Simulation summary

crystal	space group	case	functional	remark	result
In2Al4P3Sb3	P-4m2	-	PBEsol	-	calculated E_gap 0.39 eV
Cd4HgS4Te	No. 8	-0.8% biaxial strain in the (001) plane	SevenNet-0+D3(BJ) (machine-learned potential)	-	average volume per atom 26.8 Å³/atom
Pb3SnHgSe5	R3m	-	LDA	-	calculated min. direct gap 0.161 eV
CoTeBr	No. 11	-	LDA	doubtful: it includes the strain energy of another functional's geometry	formation enthalpy -0.39 eV/atom
C6H18N8O6Te2	No. 2	-	OFR2	doubtful: it includes the strain energy of another functional's geometry	formation enthalpy -0.44 eV/atom
ScSb	P4/mmm	-	r2SCAN	-	calculated E_gap 0.00 eV
BaB2GeO6	No. 148	-	PBEsol	-	elastic modulus C33 119.2 GPa; elastic modulus C44 34.58 GPa; Poisson's ratio νH in the Hill approximation 0.317; longitudinal wave speed cL in a polycrystal 6.319 km/s; polycrystalline transverse sound velocity 3.269 km/s; Debye temperature ΘD from the average sound velocity 480.2 K
Mg2LuSbO6	No. 12	-	MACE-MPA-0 (machine-learned potential)	without LO-TO splitting	ω_max(Γ) 723 1/cm